LiBi (#123), Zn<sub>Li</sub> center, 12.5% Zn doping by GGA-PBEsol (remark: doubtful: differences from other cells or methods may come from unequal k-meshes, smearings or other settings) => density of states within about 0.4 eV of the Fermi level 0.354 states/eV per atom